Computed values

h-WO3 (space group P6/mmm), substitutional scandium impurity at the tungsten site, site fraction 1/6 by TASK → net spin magnetization integrated over the cell 3 Bohr magnetons, largest local magnetic moment (spin contribution) 0.291 Bohr magnetons
VNb5 (space group C2/m) by LDA → density of states within about 0.2 eV of the Fermi energy 1.556 states/eV per atom
Ra2Si (space group Fm-3m), (311) surface plane, d_slab = 9.7 Å by HSE12s → E_vac − E_F 1.99 eV
gray tin (Sn) by BLYP → density of states within about 0.4 eV of the Fermi energy 0.165 states/eV per atom
GaHgTeI (space group P3m1), free-standing 2D crystal, 1-layer-thick film by HSE06+D3 → nearest-neighbor distance averaged over all atoms 2.668 Å, separation of the outermost nuclei along the surface normal 5.501 Å, lattice parameter a 4.145 Å
HgMgSi2As4 (space group I-4), substitutional gallium impurity at the silicon site (site 2 of 2), site fraction 1/16 by r2SCAN+D3(BJ) → substitutional energy 0.32 eV
GaLaSe2 (space group Cmcm), (110) surface plane, d_slab = 8.2 Å by PBEsol → surface energy 0.58 J/m²
Ti5Ge3 (space group P63/mcm), substitutional vanadium impurity at the germanium site, site fraction 1/12 by r2SCAN → substitutional energy 2.64 eV
CdBa2PoO6 (space group Fm-3m), substitutional chlorine impurity at the oxygen site, site fraction 1/24 by HSE06 → calculated width of the largest electronic gap close to E_F 1.260 eV, calculated ε(lowest unoccupied) − ε(highest occupied) 0.000 eV
InNi2TiZrSb (space group Fdd2) by HSE06 → calculated energy band gap 0.57 eV
In2PdHf6 (space group P-62m), neutral indium antisite on the hafnium site (13-fold site), 27 atoms/cell by LDA → density of states within about 0.4 eV of the Fermi energy 0.875 states/eV per atom
SnPb3SSe3 (space group Cm), (010) surface plane, d_slab = 6.4 Å by PBEsol → surface energy 0.49 J/m²